Compound & System & Method & Remark & Result \\
\hline
BH$_3$* → BH$_2$* + H* on acac-precovered Ru(0001) (2.5 acac/nm²) & 1.59 nm² cell, acac: acetylacetonate & rev-vdW-DF2 & not checked against measurements & reaction energy (each species adsorbed separately) 0.35 eV \\
InP (F-43m) with Si on 3.12% of the P sites (6.1×10²⁰ cm⁻³) & periodic array of neutral dopants, at the undoped r2SCAN+rVV10 lattice, no spin-orbit coupling & r2SCAN & not checked against measurements & Fermi level below the valence band edge (undoped host with as many holes in rigid bands) 0.175 eV; density of states at the Fermi level (undoped host with as many holes in rigid bands) 5.3e+21 per eV per cm³ \\
(10$\bar{1}$0) surface of fluorinated wurtzite-type ZnO, 11.9 F atoms/nm² & reaction Zn* + 2 F* + 2 CF3COOH(g) → Zn vacancy + Zn(CF3COO)2(g) + 2 HF(g) at a top Zn atom (originally bonded to 4 F and 1 O), simulation cell with a 1.34 nm² cross-section parallel to the surface & RPBE//r²SCAN+rVV10 & r2SCAN+rVV10 missed its lab check on which materials etch; the surface is metastable, as it has a lower form & overall reaction energy per atom removed 1.26 eV \\
baddeleyite (ZrO$_2$) & substitutional Ti impurity at the Zr site, most stable configuration of each charge state & HSE06 & the supercell may bias an open shell's anisotropy; not checked against measurements & transition level above the valence band top at a hydrostatic volume change of -1.5% (0/-1) 3.821 eV; transition level above the valence band top at a hydrostatic volume change of +1.5% (0/-1) 3.708 eV; transition level above the valence band top at -2% biaxial strain in the (001) plane (0/-1) 4.006 eV; transition level above the valence band top at +2% biaxial strain in the (001) plane (0/-1) 3.584 eV; transition level above the valence band top at -1% strain under uniaxial stress along [100] (0/-1) 3.804 eV; transition level above the valence band top at +1% strain under uniaxial stress along [100] (0/-1) 3.695 eV \\
the reaction Ir(MeCp)(cod)* → Ir(cyclo[C(CH2)CHCHCHCH])(cod)* + H* on Ir(111) precovered with 0.6 (MeCp) per nm² & 1.61 nm² cell, cod: 1,5-cyclooctadiene & RPBE//rev-vdW-DF2 & it binds differently on the clean surface & energy of the transition state less that on the clean surface, both relative to the gas 0.29 eV \\
β-Si3N4(0001) with 6.0 F and 6.0 NH per nm², after replacing 4.0 N per nm² by 3 F each & reaction N(surface) + 3/2 F2(g) → 3 F(surface) + 1/2 N2(g), 1.50 nm² cell & rev-vdW-DF2//r²SCAN+rVV10 & not checked against measurements; a rebuilt layer, which a real surface needn't reach & mean reaction energy (from zero up to this coverage) -10.00 eV \\
amorphous WO3 with 4.1 OH per nm² (a model of tungsten's native oxide), carrying the product of Mo(CO)6 → Mo(CO)5* + CO & H2 adsorbed, 1.46 nm² cell & HSE06-D3(BJ)//r²SCAN+rVV10 & not checked against measurements; one patch of a glass that a learned potential made; the precursor's own reaction is doubtful & molecular adsorption energy (negative if bound) -0.14 eV \\
TiN (100), bare & reaction RuCp2 → C10H9Ru* + H* (by C-H scission, with the H going to the surface's N; RuCp2 = bis(cyclopentadienyl)ruthenium) at a full inhibitor layer of acetic acid (bound by AcOH → C2H3O2* + ½ H2; 5.6 per nm²), less one molecule per cell,, 10 Pa gas pressure, 1.78 nm² cell & transition-state theory on optB88-vdW//r²SCAN+rVV10 & not checked against measurements; with estimated vibrations & log10 of the rate constant of the reaction from the adsorbed state in s⁻¹ (250 °C) -4.2 \\
OH- and H-passivated Ge(100)-2×1 (one of each per dimer, OH lining one side of the row and H the other) & surface O atom (bonded to Ge, and to Mo of the adsorbate; level with the adsorbate-free surface's top heavy atom) beside the adsorbed product of the step O-H* + MoO2Cl2 → O-MoO2Cl* + HCl, at a coverage of 0.78/nm² & r²SCAN on r²SCAN+rVV10 geometries & the product may have lower forms & Bader charge of O (ground state) -1.12 e; Bader charge of O (with the core hole, counting its charge) -0.71 e \\
fluorinated β-Ga2O3(010), with 11.6 F per nm² & ligand transfer F* + TiCl4 → Cl* + TiFCl3, which hands Cl to a top Ga atom (originally bonded to 3 F and 2 O), 1.37 nm² cell & HSE06-D3(BJ)//r²SCAN+rVV10 & r2SCAN+rVV10 missed its lab check on barriers; a higher saddle may lie on the way; a lower path may exist; the saddle may be that of another motion; the surface is metastable, as it has a lower form & activation barrier (from the adsorbed state) 0.41 eV; transition-state energy (relative to the separated reactants) -1.06 eV; reverse barrier (from the adsorbed products) 0.83 eV; overall barrier (largest rise from any state to a later one, desorption included) 1.22 eV \\
surface reaction CCCCC_ads → CCCC_ads + C$_{ads}$ over Rh(111) & - & r²SCAN+rVV10//rev-vdW-DF2 & not checked against measurements; the slab's lower magnetic state isn't used & reaction energy (each species adsorbed separately) -0.36 eV \\
halfway point of 1/6[11$\bar{2}$] slip on the (111) plane in random fcc Al$_{0.917}$Li$_{0.083}$ & neglecting segregation & r2SCAN & rough & expansion normal to the fault 0.09 Å \\
polar orthorhombic (Pca21) HfO2 with Y on 6.25% of the cation sites and Ta on 6.25% of the cation sites & (001) film at +2% biaxial strain, one quasi-random Hf28Y2Ta2O64 cell & r²SCAN+rVV10 & - & mean Bader charge of Y 2.26 e; mean Bader charge of Hf 2.73 e; mean Bader charge of Ta 3.03 e; mean Bader charge of O -1.36 e \\
gas-phase ion-pair formation e⁻ + Ti(NHMe)(OMe)3 → Ti(OMe)3⁻ + NHMe⁺ (rearranged) + e⁻ & - & B2GP-PLYP-D3(BJ)//ωB97X-D3(BJ) & not checked against measurements & thermochemical threshold energy at 0 K 9.28 eV \\
gas-phase reaction GeMe3(OMe) → GeHMe3 + HCHO & - & PBE0-D3(BJ) & not checked against measurements & reaction enthalpy at 298 K 134.0 kJ/mol; reaction entropy at 298 K and 1 bar 143 J/(mol K) \\
acid-assisted hydrolytic rupture of the Si–F bond in SiH(SiH$_3$)$_2$–F (a cluster mimicking halogen-etched silicon) by the H$_3$O⁺ ion in aqueous media & adduct-free direct alternative to the lowest reaction path identified, at 1 M etchant with 3 more explicit waters & r²SCAN-D4/SMD//B3LYP-D4 & this method missed its lab check; rough, as a constrained structure stands in for a saddle; probably too high, as the hydronium must stay beside the bond & Gibbs energy barrier at 25 °C (largest rise from the reactants or any minimum reached first) 96.8 kJ/mol \\